r²SCAN gives CuAuS₄ in P2/c a vibrational free energy F_vib at T = 50 K of 40 meV atom⁻¹, a vibrational free energy F_vib at T = 100 K of 36 meV atom⁻¹, a vibrational free energy F_vib at T = 200 K of 20 meV atom⁻¹, a vibrational free energy F_vib at T = 298 K of -7 meV atom⁻¹, a vibrational free energy F_vib at T = 600 K of -129 meV atom⁻¹ and a vibrational free energy F_vib at T = 1000 K of -349 meV atom⁻¹. r2SCAN+SOC predicts that BaAgBiTe₃ in P2₁/m (remark: The undoped crystal's own electrons and holes change the coefficient by 10 μV/K or more up to 10¹⁸ per cm³ at 300 K, up to 10¹⁹ at 600 K and up to 10²⁰ at 900 K, and the second set's often at heavier doping and lower temperature too. Those values, of which some even have their sign reversed, hang on the gap, and on giving electrons and holes the same relaxation time. r2SCAN usually makes a gap too narrow. HSE06 gives these bands a gap of 0.54 eV) has an undoped electrical conductivity over relaxation time at 300 K of 0.013 ×10¹⁸ per Ω m s, an undoped electrical conductivity over relaxation time at 600 K of 0.51 ×10¹⁸ per Ω m s and an undoped electrical conductivity over relaxation time at 900 K of 1.8 ×10¹⁸ per Ω m s. r²SCAN predicts that NaSCN in Pnma has a Na-projected mean phonon frequency of 156 cm⁻¹, a C-projected mean phonon frequency of 748 cm⁻¹, a N-projected mean phonon frequency of 534 cm⁻¹ and a S-projected mean phonon frequency of 226 cm⁻¹. r2SCAN+U predicts that CuCrF₆ in R3̄ has an rms displacement of Cu along c at 298 K of 0.068 Å, an rms vibrational amplitude of copper in a direction perpendicular to c at 298 K of 0.076 Å, an rms displacement of Cr along c at 298 K of 0.067 Å, an rms vibrational amplitude of chromium in a direction perpendicular to c at 298 K of 0.075 Å, an rms displacement of F along c at 298 K of 0.100 Å and an rms vibrational amplitude of fluorine in a direction perpendicular to c at 298 K of 0.097 Å. r²SCAN predicts that PbReO₄Cl in Pmn2₁ has a largest electro-optic tensor element rij of 10.9 pm/V, a maximum electro-optic figure of merit n³r of 89.3 pm/V and a max. EO figure of merit n³r/εr (εr parallel to the field) of 4.06 pm/V. r2SCAN+rVV10 predicts that MgSnAsP in Cc (at 300 K) has a frequency at 50% cumulative lattice thermal conductivity of 39 cm⁻¹ and a frequency at 90% cumulative lattice thermal conductivity of 93 cm⁻¹. HSE predicts that CuGaCr₄Se₈ in F4̄3m has an optical dielectric constant of 9.95, a refractive index n of 3.15, a double refraction of 0.000, a reflectance in the transparent region below the gap of 0.269 and an electronic polarizability αe of 51.7 Å³ per formula unit. r²SCAN gives Ba₆Os₂ON₆ in R3̄ a percent a-axis strain at 1% volumetric strain of 0.24 and a percent c-axis strain at 1% volumetric strain of 0.52. r²SCAN predicts that Sr₂CaO₃ in Fddd has a phonon frequency ω of the mode with the highest Raman intensity of 424 cm⁻¹, an area % of the strongest Raman peak of 29, a Raman efficiency of the strongest peak of 1.8 ×10⁻⁹ per cm per sr, a total Raman scattering efficiency of 6.1 ×10⁻⁹ per cm per sr and an average ion-clamped dielectric constant of 3.53. r2SCAN+U gives BaNd₂NiO₅ in Immm a mean Ba on-site force constant of 68 N/m, a mean Nd on-site force constant of 246 N/m, a mean Ni on-site force constant of 216 N/m and a mean O on-site force constant of 138 N/m. r²SCAN gives ZnBeSe₂ in I4̄2d a square root of the per-axis mean-square displacement (MSD) of Zn at 298 K of 0.100 Å, a square root of the per-axis mean-square displacement (MSD) of Be at 298 K of 0.097 Å and a square root of the per-axis mean-square displacement (MSD) of Se at 298 K of 0.083 Å. r2SCAN+SOC gives holes in CsNdTe2 in R-3m a Seebeck coefficient S at T = 900 K and doping concentration 1e+18 cm⁻³ of 581 uV/K, a Seebeck coefficient S at T = 900 K and doping concentration 1e+19 cm⁻³ of 388 uV/K, a Seebeck coefficient S at T = 900 K and doping concentration 1e+20 cm⁻³ of 206 uV/K and a Seebeck coefficient S at T = 900 K and doping concentration 1e+21 cm⁻³ of 86 uV/K. r²SCAN predicts that inverse perovskite LiBaH₃ (T = 300 K) has a κph of 8.4 W m⁻¹ K⁻¹, a monoisotopic lattice thermal conductivity of 8.9 W m⁻¹ K⁻¹, a κL at 100 nm grain size of 5.1 W m⁻¹ K⁻¹, a lattice contribution to the thermal diffusivity of 4.5 mm²/s, a CV per unit volume of 1.85 MJ/(m³ K) and an anharmonic linewidth/frequency (heat-capacity-weighted, %) of 3.4. r²SCAN predicts that KMgBO₃ in P2₁3 has a NLO coefficient d_powder of 0.10 pm/V, a maximum second-order NLO coefficient d for co-polarized fundamental and SH waves of 0.14 pm/V, a refractive index n of 1.54 and a Miller's ratio of 0.040 pm/V. r2SCAN and r2SCAN+rVV10 predicts that C4H8Cl2GeO2 in C2/c has an optical dielectric constant of 2.92, a lattice contribution to the permittivity ε_latt of 2.72, a refractive index n of 1.71, a double refraction of 0.045, a reflectance in the transparent region below the gap of 0.069 and an electronic polarizability αe of 17.4 Å³ per formula unit. r²SCAN gives SnP₂O₇ in P2₁/c (T = 600 K) a κL along a of 1.6 W m⁻¹ K⁻¹, a κ_lat (b axis) of 1.4 W m⁻¹ K⁻¹ and a lattice thermal conductivity along the c axis of 1.6 W m⁻¹ K⁻¹. r2SCAN+rVV10 and r2SCAN gives HgZnSe2 in Pmn21 (remark: signs depend on the cell's orientation) a piezoelectric coefficient d15 of 7.9 pC/N, a piezoelectric coefficient d24 of -10.6 pC/N, a piezoelectric coefficient d31 of 5.7 pC/N, a piezoelectric coefficient d32 of -2.5 pC/N and a piezoelectric coefficient d33 of -3.0 pC/N. r2SCAN and r2SCAN+rVV10 predicts that AlPS₄ in P4̄2c has a max. polar LO freq. of 599 cm⁻¹. r2SCAN+rVV10 predicts that HfTe₅ in Cm (remark: without LO-TO splitting) has a maximum zone-center phonon frequency (no LO-TO splitting) of 183 cm⁻¹. r²SCAN predicts that SrAg2O4 in I41/a has a calculated band gap of 1.3 eV. r2SCAN+SOC gives electrons in Ca₃AsBr₃ in Pm3̄m a peak τ-scaled power factor σS²/τ at 300 K of 11 ×10¹⁰ W/(m K² s), a peak τ-scaled power factor σS²/τ at 600 K of 33 ×10¹⁰ W/(m K² s) and a peak τ-scaled power factor σS²/τ at 900 K of 59 ×10¹⁰ W/(m K² s). HSE06+SOC predicts that holes in BiTeO4 in C2 has a Seebeck coefficient S at T = 300 K and doping concentration 1e+18 cm⁻³ of 638 uV/K, a Seebeck coefficient S at T = 300 K and doping concentration 1e+19 cm⁻³ of 440 uV/K, a Seebeck coefficient S at T = 300 K and doping concentration 1e+20 cm⁻³ of 245 uV/K and a Seebeck coefficient S at T = 300 K and doping concentration 1e+21 cm⁻³ of 74 uV/K. r2SCAN+rVV10 gives Ge₂S₅ in P1̄ (T = 300 K) a frequency at 50% cumulative lattice thermal conductivity of 25 cm⁻¹ and a frequency at 90% cumulative lattice thermal conductivity of 86 cm⁻¹. r²SCAN predicts that A15 V₃Ir in Pm3̄n has a dω_max/dP of 2.0 cm-1/GPa, a mode Grüneisen parameter γ of the highest optical phonon of 1.52, a lowest mode Grüneisen parameter γi, excluding modes below 50 cm-1 of 1.1 and a modulus of volume elasticity of 257 GPa.